Formula	Symmetry	Theory	Shear modulus [GPa]	Young's modulus [GPa]
Th3PN3	R-3	r2SCAN	52	134
PbAu10Ba	I4_1/amd	r2SCAN	15	42
Zr2HfSe6	P-3m1	r²SCAN+rVV10	24	59
Zr3ScN4	Pm-3m	PBEsol	172	423
Ti2ZrSb	Cmcm	PBEsol	46	124
Bi3Ni2	P6_3/mmc	r2SCAN	22	60
LuPdGa	Pnma	r2SCAN	32	87
AlGe2As	I-42d	r²SCAN+rVV10	43	106
CoNiSi	Pnma	r2SCAN	95	247
ZrPt6Ga	P4/mmm	r2SCAN	83	223
Cd2Au3Ba	Cmcm	r2SCAN	15	42
zinc(II) hydroxide	P2_12_12_1	r²SCAN+D4	17	45